{"formula": "bare Ir(111)", "case": "O atom (in C5O5W; bonded to C; O-C 1.14 Å; one of 3 alike) of the adsorbed product of the step W(CO)6 → W(CO)5* + CO*, coverage 0.98 per nm²", "xc": "r2SCAN ΔSCF on r2SCAN+rVV10 geometries", "remark": "its lab check passed, but had no case like this; the product may have lower forms", "O 1s core-level binding energy relative to E_F (calibrated against one experimental peak) [eV]": 532.11}
{"formula": "AlN(10-10) surface with every topmost Al capped by one NH2 and every topmost N by one H", "case": "O atom (in C2H3O2, which has no bond to the surface; bonded to C; accepting 3 H bonds from N; one of 2 alike) of reacted acetic acid (split into C2H3O2 (with no bond to the surface) and H (on N)), coverage 1.08 per nm²", "xc": "PBEsol ΔSCF on r2SCAN+rVV10 geometries", "remark": "its lab check passed, but had no case like this; other products may be lower", "BE(O 1s) relative to E_vac of the surface prior to adsorption (single-line experimental calibration) [eV]": 534.98}
{"formula": "α-cristobalite SiO2(101) with 4.9 single silanols per nm²", "case": "O atom (in C4H13MoN2O; bonded to H and Mo; accepting 2 H bonds from O) of the adsorbed product of the step O-Mo(NMe2)3* + H2O → O-Mo(NMe2)2(OH)* + HNMe2 (earlier: Mo(NMe2)4 binds at O-H and loses NMe2 as HNMe2), coverage 0.61 per nm²", "xc": "r2SCAN ΔSCF on r2SCAN+rVV10 geometries", "remark": "its lab check passed, but had no case like this; not fully relaxed in its magnetic state; the product may have lower forms", "BE(O 1s) relative to E_vac of the surface prior to adsorption (single-line experimental calibration) [eV]": 537.54, "O 1s core-level shift with respect to the substrate line [eV]": -0.43, "initial-state O 1s chemical shift referenced to the substrate signal [eV]": -0.02, "final-state contribution to the O 1s core-level shift relative to the substrate peak [eV]": -0.41}
{"formula": "monoclinic ZrO2(-111) hydroxylated to 4.5 bridged OH groups/nm²", "case": "O atom (bonded to C, and to Zr of the surface) of intact adsorbed CoCp(CO)2, coverage 0.75 per nm²", "xc": "PBEsol ΔSCF on r2SCAN+rVV10 geometries", "remark": "its lab check passed, but had no case like this; less sure, as electrons probably drifted into a level that the hole pulls down", "BE(O 1s) relative to E_vac of the surface prior to adsorption (single-line experimental calibration) [eV]": 538.65, "O 1s core-level shift with respect to the substrate line [eV]": 3.82}
{"formula": "(0001)-oriented α-Al2O3 with its surface hydroxylated to 15.3 bridging OH per nm²", "case": "surface O atom (bonded to H and 2 Al, and to Mg of the adsorbate; level with the adsorbate-free surface's top heavy atom; one of 3 alike) beside intact adsorbed Mg(EtCp)2, coverage 0.73 per nm²", "xc": "HSE06 ΔSCF on r2SCAN+rVV10 geometries", "remark": "its lab check passed, but had no case like this; partly dissociated, with a bond stretched by over 18%", "BE(O 1s) relative to E_vac of the surface prior to adsorption (single-line experimental calibration) [eV]": 535.95, "O 1s core-level shift with respect to the substrate line [eV]": 1.79}
{"formula": "bare hexagonal La2O3(0001)", "case": "surface O atom (bonded to 4 La; 0.9 Å below the adsorbate-free surface's top heavy atom) beside reacted HCl (split into Cl (on La) and H (on O)), coverage 0.83 per nm²", "xc": "PBEsol ΔSCF on r2SCAN+rVV10 geometries", "remark": "its lab check passed, but had no case like this; other products may be lower; a little less sure, as it converged slowly", "BE(O 1s) relative to E_vac of the surface prior to adsorption (single-line experimental calibration) [eV]": 533.31}
{"formula": "GaN(10-10) surface with every topmost Ga capped by one OH and every topmost N by one H", "case": "surface O atom (bonded to Ga, and to Hf of the adsorbate; accepting an H bond from N; 0.1 Å below the adsorbate-free surface's top heavy atom) beside reacted Hf(NMe2)4 (split into C6H18HfN3 (on O) and C2H7N (with H from the slab, with no bond to the surface)), coverage 1.01 per nm²", "xc": "PBEsol ΔSCF on r2SCAN+rVV10 geometries", "remark": "its lab check passed, but had no case like this; other products may be lower", "BE(O 1s) relative to E_vac of the surface prior to adsorption (single-line experimental calibration) [eV]": 534.27}
{"formula": "bare rutile SnO2(110)", "case": "surface O atom (bonded to 2 Sn, and to Hf of the adsorbate; 0.1 Å above the adsorbate-free surface's top heavy atom) beside reacted HfCp(NMe2)3 (split into C9H17HfN2 (on O) and C2H6N (on Sn)), coverage 0.78 per nm²", "xc": "HSE06 ΔSCF on r2SCAN+rVV10 geometries", "remark": "its lab check passed, but had no case like this; other products may be lower", "BE(O 1s) relative to E_vac of the surface prior to adsorption (single-line experimental calibration) [eV]": 536.71, "O 1s core-level shift with respect to the substrate line [eV]": -0.29}
{"formula": "clean Ti(0001) surface", "case": "O atom (in C5H7O; bonded to C, and to 3 Ti of the surface) of reacted acetylacetone (enol) (split into C5H7O (on Ti), O (on Ti) and H (on Ti)), coverage 0.84 per nm²", "xc": "RPBE ΔSCF on r2SCAN+rVV10 geometries", "remark": "its lab check passed, but had no case like this; other products may be lower", "O 1s core-level binding energy relative to E_F (calibrated against one experimental peak) [eV]": 531.61}
{"formula": "OH-terminated m-HfO2(-111) (terminal OH: 2.3 nm⁻², bridging OH: 2.3 nm⁻²)", "case": "O atom (in C3H7AlO; bonded to C and Al, and to Hf of the surface) of the adsorbed product of the step O-H* + O-AlMe(OiPr)* → (O)2Al(OiPr)* + CH4 (earlier: AlMe2(OiPr) monomer binds at O-H and loses Me as CH4), coverage 0.76 per nm²", "xc": "r2SCAN ΔSCF on r2SCAN+rVV10 geometries", "remark": "its lab check passed, but had no case like this; the product may have lower forms", "BE(O 1s) relative to E_vac of the surface prior to adsorption (single-line experimental calibration) [eV]": 536.67, "O 1s core-level shift with respect to the substrate line [eV]": 1.47, "initial-state O 1s chemical shift referenced to the substrate signal [eV]": 0.53, "final-state contribution to the O 1s core-level shift relative to the substrate peak [eV]": 0.94}
{"formula": "bare Pnma-NiSi(010) (shortest cell edge along b)", "case": "O atom (bonded to C and Al, and to Si of the surface) of intact adsorbed AlMe2(OiPr), coverage 0.44 per nm²", "xc": "PBEsol ΔSCF on r2SCAN+rVV10 geometries", "remark": "its lab check passed, but had no case like this; the thin slab distorts; the surface is metastable, as it has a lower form; at best metastable, as a reacted form is lower", "O 1s core-level binding energy relative to E_F (calibrated against one experimental peak) [eV]": 532.67}
{"formula": "amorphous Al2O3 capacitor with TaN(001) electrodes", "case": "O atom (bonded to 3 Al at 1.80 to 1.90 Å; 3.8 Å into the amorphous Al2O3 from the electrode's outer plane) in a stack", "xc": "r2SCAN ΔSCF", "remark": "atoms' shifts narrowly missed their lab check; one small model of the interface; the stack has a lower, rebuilt form; the oxide's binding energies are probably too high", "Fermi-level-referenced O 1s binding energy (calibrated with one measured line) [eV]": 532.08}